DFT results

1. ordered PbTe0.2S0.8(001) slab (space group I4/m, tetragonal): r²SCAN IP 4.71 eV